{"formula": "In2GaSeS3", "sg": "P3m1", "case": "+4.5% uniaxial strain along [11-20]", "xc": "r²SCAN+D3(BJ)", "remark": "doubtful", "minimum first-shell distance around S [Å]": 2.320}